First-principles data

crystal	system	functional	mean gallium–ligand oxygen bond length [Å]	d_avg(Ga–OH₂) [Å]	hydrogen-bond number NHB (donor: solute, acceptor: outer waters)	total number of HBs accepted from the outer solvating waters
uncharged aqueous species [Ga(NO3)3(H2O)3]	octahedral, singlet, ligand bound by 3 O; ligand, in any protonation state: nitrate	B3LYP-D4/C-PCM with 12 explicit outer waters	2.029	1.973	5	7